Within HSE06 hybrid DFT, CsMgZn3P3 (Pmm2) is found to have a theoretical minimum direct band gap of 1.32 eV and a theoretical E_gap with SO coupling of 1.30 eV.

NaFeVS3 (P21/m, monoclinic) was studied in r2SCAN meta-GGA, where its ΔE to next VB (same spin) equals 0.10 eV.